Formula	Symmetry	Case	Method	Remark	Result
AlInGa2S4Se2	P1	uniaxial strain ε = +0.8% along [010]	PBEsol	-	wavenumber of the lowest-lying optical phonon at the Brillouin zone centre (negative if imaginary) 37.67 1/cm
K2CaI3Br	Cm	-	evGW@r2SCAN	-	calculated bandgap energy 6.7 eV
Ca2Co3Cu	R-3m	-	r2SCAN	without LO-TO splitting	maximum zone-center phonon frequency (no LO-TO splitting) 236 1/cm
Mn	R-3m	-	PET-OMAD-S (machine-learned potential)	without LO-TO splitting	maximum zone-center phonon frequency (no LO-TO splitting) 298 1/cm
MgPbP2O8	C2/m	constrained to the MgSnP2O8 lattice	r2SCAN+rVV10	-	calculated bandgap energy 1.8 eV
Ga4PAs2Sb	R3m	-	r2SCAN	-	atomic volume 24 Å3/atom
CsTlHgS2	P2/c	-	r2SCAN	doubtful	directional harmonic mean hole mass ⟨1/m_h*⟩⁻¹ 1.005 mₑ
LiHfIrGe	F-43m	+1.5% shear, axes [001] and [110]	BEEF-vdW	-	calculated minimum direct band gap 1.261 eV
Ca2La4Ge2ON	I4/mmm	-	PBEsol	-	stiffness matrix element C33 128.2 GPa; stiffness matrix element C44 42.73 GPa; ν_VRH 0.258; speed of sound (longitudinal, polycrystalline) 4.730 km/s; polycrystalline shear wave velocity 2.702 km/s; Θ_D (elastic) 314.1 K
HfZrNi4Al2	P-6m2	-	PET-OMat-S (machine-learned potential)	-	polycrystalline shear modulus in the Voigt-Reuss-Hill approximation 63.06 GPa; aggregate Young's modulus Y (VRH) 165.9 GPa; stiffness matrix element C11 241.7 GPa; stiffness matrix element C12 112.3 GPa; stiffness matrix element C13 99.40 GPa; stiffness matrix element C33 241.3 GPa
HfZrGe2O8	Cm	-	r2SCAN	-	shortest bond length from O to its first coordination sphere 1.859 angstrom; longest center-to-vertex distance in the O coordination polyhedron 2.190 angstrom
Hf2Zr2Co4ZnCd	C2	-	PET-OMat-S (machine-learned potential)	-	heat of formation -0.3 eV/atom